Calculated properties

| compound | symmetry | case | method | result |
|---|---|---|---|---|
| Ni3Al4 | C2/m | (001) surface, 4.5 Å film | DFT (PBEsol) | average DOS within approximately ±0.2 eV of the Fermi level 0.600 states/eV per atom |
| Li2 Se1 | Immm | neutral interstitial fluorine, biaxially strained by +0.5% in the (110) plane, supercell of 24 atoms, lithium-rich | DFT (PBE) | formation energy -1.82 eV |